Calculated properties

r2SCAN gives In4Ir4Gd16O (space group F-43m) a Gd-5d N(E_F) per eV per Gd atom of 0.64, a Gd-4f N(E_F) per eV per Gd atom of 0.033, an Ir-5d N(E_F) per eV per Ir atom of 0.18, an In-5s N(E_F) per eV per In atom of 0.024, an In-5p N(E_F) per eV per In atom of 0.47 and an O-2p N(E_F) per eV per O atom of 0.034.